transition-state theory on PBEsol gives a single Rh adatom at an A-type step on Rh(111) with Sn in every other edge site (remark: the same calculation in r2SCAN+rVV10 missed its lab check on barriers; the added element's arrangement is assumed) a per-path rate constant for interlayer hopping down the step at 25 °C of 2.8e-05 s⁻¹, a per-path rate constant for interlayer hopping down the step at 100 °C of 0.071 s⁻¹, a per-path rate constant for interlayer hopping down the step at 250 °C of 540 s⁻¹ and a per-path rate constant for interlayer hopping down the step at 400 °C of 76000 s⁻¹.

transition-state theory on r²SCAN+rVV10 with PBEsol's prefactor gives an isolated Cu adatom at an Ti-alloyed B-type step edge on Cu(111) (Ti in alternate edge sites) (remark: this method missed its lab check on barriers; the slab's magnetism may be an artefact; the added element's arrangement is assumed) a per-path rate constant for interlayer hopping down the step at 25 °C of 9500 s⁻¹, a per-path rate constant for interlayer hopping down the step at 100 °C of 470000 s⁻¹, a per-path rate constant for interlayer hopping down the step at 250 °C of 4.1e+07 s⁻¹ and a per-path rate constant for interlayer hopping down the step at 400 °C of 4.8e+08 s⁻¹.